Simulation summary

| Crystal | Method | Remark | Result |
|---|---|---|---|
| cubic ZrO2 (111) on top of cubic C (100), coincidence cell 3 | r2SCAN+rVV10 | - | minimum interfacial distance 1.28 Å |
| hexagonal WSe2 (0001) deposited on anosovite-type Ta3N5 (110) | r2SCAN+rVV10 with HSE06 band edges | - | valence band discontinuity ΔE_v (positive if higher in WSe2) 0.616 eV; conduction band discontinuity ΔE_c (positive if higher in WSe2) -0.204 eV |
| tetragonal Hf3Te2 (001) on top of cubic CaO (100) | r2SCAN+rVV10 | this method failed a lab check: work of separation | work of interfacial separation 0.364 J m-2 |
| SnSb2Te4/MoSeTe bilayer | r2SCAN+rVV10 | - | E_bind 15.9 meV/Å²; interface spacing 3.84 Å; interface dipole barrier 0.0894 eV |